Calculated properties

| formula | case | method | remark | thermodynamic energy threshold E$_{thr}$ at 0 K [eV] |
|---|---|---|---|---|
| gas-phase dissociative electron attachment e⁻ + GaMe2(NEtMe) → GaMe2⁻ + NEtMe | - | ωB97M-V//ωB97X-D3(BJ) | not checked against measurements | 2.39 |
| the gas-phase ion-pair formation e⁻ + Hf(MeCp) → Hf⁺ + MeCp⁻ + e⁻ | - | PBE0-D3(BJ)//ωB97X-D3(BJ) | not checked against measurements; an atom's spin-orbit lowering may be too small | 9.24 |
| gas-phase ion-pair dissociation e⁻ + WHCl$_{2}$ → WCl$_{2}$⁺ + H⁻ + e⁻ | - | r2SCAN-D4//ωB97X-D3(BJ) | not checked against measurements | 10.19 |
| gas-phase dissociative electron attachment e⁻ + SeMeCl → SeCl + CH3⁻ | - | r2SCAN-D4//ωB97X-D3(BJ) | not checked against measurements | 2.54 |
| dipolar dissociation (DD) channel e⁻ + RuF3(NH2) → F⁻ + [RuF2(NH2)]⁺ + e⁻ (gas phase) | - | ωB97M-V//ωB97X-D3(BJ) | not checked against measurements; a ground state's spin is unsure | 8.95 |
| dissociative ionisation of gas-phase N$_{2}$H$_{4}$ by electron impact, giving NH$_{2}$⁺, neutral NH$_{2}$ and 2 outgoing electrons | parent molecule: hydrazine | PBE0-D3(BJ)//ωB97X-D3(BJ) | - | 13.80 |
| the gas-phase dissociative ionization e⁻ + MnBr(CO) → Mn(CO) + Br⁺ + 2 e⁻ | - | PBE0-D3(BJ)//ωB97X-D3(BJ) | not checked against measurements; a ligand is only loosely held, with no true bond | 15.66 |
| the gas-phase dissociative ionization e⁻ + GeMe3(CF3) → GeMe2(CF3) + CH3⁺ + 2 e⁻ | - | r2SCAN-D4//ωB97X-D3(BJ) | not checked against measurements | 13.36 |
| gas-phase dissociative electron attachment e⁻ + Sn(OMe)2 → Sn(OMe) + OCH3⁻ | - | ωB97M-V//ωB97X-D3(BJ) | not checked against measurements | 2.01 |
| electron-impact fragmentation of NbH$_{5}$ gas into a rearranged NbH$_{4}$⁺ cation and the atomic anion H⁻ | - | CCSD(T)//ωB97X-D3(BJ) | not checked against measurements | 9.44 |
| dissociative electron ionisation of isolated AlCl2(OCH2CF3) to AlCl(OCH2CF3)⁺ + Cl + 2e⁻ (cation rearranged) | - | B2GP-PLYP-D3(BJ)//ωB97X-D3(BJ) | not checked against measurements | 11.63 |
| dissociative attachment process e + MoF$_{2}$(OH) → F⁻ + MoF(OH) in the gas phase | - | PBE0-D3(BJ)//ωB97X-D3(BJ) | not checked against measurements | 2.17 |
| electron-impact fragmentation of C$_{2}$HCl$_{3}$ gas into a rearranged CCl$_{2}$CH⁺ cation and the atomic anion Cl⁻ | parent molecule: trichloroethylene | ωB97M-V//ωB97X-D3(BJ) | not checked against measurements | 8.81 |
| gas-phase ion-pair formation e⁻ + HfCl(OEt) → Hf(OEt)⁺ + Cl⁻ + e⁻ | - | r2SCAN-D4//ωB97X-D3(BJ) | not checked against measurements; the spin-orbit correction may lower a closed shell slightly too much | 7.72 |
| formation of the NH$_{3}$⁺/HfF$_{4}$⁻ ion pair in electron collisions with free HfF$_{4}$(NH$_{3}$) molecules | - | CCSD(T)//ωB97X-D3(BJ) | not checked against measurements | 10.75 |
| gas-phase DI channel e⁻ + SnCl$_{3}$I → 2e⁻ + SnCl$_{2}$I⁺ + Cl | - | B2GP-PLYP-D3(BJ)//ωB97X-D3(BJ) | not checked against measurements | 11.69 |